{"compound": "BaMg6Ag2", "space_group": "P4/mmm", "system": "In substituting for Mg (site 2 of 3), 4.17% In", "method": "vdW-DF-cx", "DOS within ~0.4 eV of E_F [states/eV per atom]": 0.498}
{"compound": "Au₅Ag₄Zn₄", "space_group": "P1̄", "system": "neutral silver on the gold site (next to 3 Ag, 4 Au and 5 Zn), 26-atom supercell", "method": "AM05", "remark": "doubtful", "DOS within ~0.4 eV of E_F [states/eV per atom]": 0.308}
{"compound": "Ba₂Nb₁₃AgO₁₈", "space_group": "Fmm2", "method": "optPBE-vdW", "DOS within ~0.4 eV of E_F [states/eV per atom]": 0.327}
{"compound": "AlB2-type MgB₂", "system": "chromium substitutional on magnesium, on 1 of 8 sublattice sites", "method": "DFT-HSE06", "DOS within ~0.4 eV of E_F [states/eV per atom]": 0.165, "spin polarisation in the vicinity of the Fermi level [%]": -4.26, "total magnetic moment per cell [μB]": 2.974, "largest local spin magnetic moment μ_spin [μB]": 2.867}
{"compound": "Mo₃RuFe₈", "space_group": "P3m1", "method": "mBEEF", "remark": "doubtful", "DOS within ~0.4 eV of E_F [states/eV per atom]": 1.054, "spin polarisation in the vicinity of the Fermi level [%]": -22.97, "largest local spin magnetic moment μ_spin [μB]": 2.667}
{"compound": "TaNi₄P₂", "space_group": "P4₂/mnm", "system": "neutral phosphorus vacancy, 28-atom supercell", "method": "DFT-HSE06", "DOS within ~0.4 eV of E_F [states/eV per atom]": 0.499}
{"compound": "Ti₂Nb₂CN₃", "space_group": "P4mm", "method": "optB86b-vdW", "DOS within ~0.4 eV of E_F [states/eV per atom]": 0.447}
{"compound": "TaRhCoZn", "space_group": "I4̄m2", "system": "neutral tantalum vacancy, 32-atom supercell", "method": "DFT-HSE06", "DOS within ~0.4 eV of E_F [states/eV per atom]": 0.380}
{"compound": "Au", "space_group": "Fm-3m", "system": "Na substituting for Au, 1 in 27", "method": "rev-vdW-DF2", "remark": "doubtful", "DOS within ~0.4 eV of E_F [states/eV per atom]": 0.288}
{"compound": "CaRh₄P₃", "space_group": "P4/mmm", "system": "platinum substitutional on rhodium, on 1 of 16 sublattice sites", "method": "TM", "DOS within ~0.4 eV of E_F [states/eV per atom]": 0.395}
{"compound": "V₃Al", "space_group": "P4/mmm", "method": "r2SCAN+rVV10", "DOS within ~0.4 eV of E_F [states/eV per atom]": 0.796}
{"compound": "PdBiS", "space_group": "P2₁3", "system": "neutral palladium on the sulfur site, 24-atom supercell", "method": "DFT-HSE06", "DOS within ~0.4 eV of E_F [states/eV per atom]": 0.306}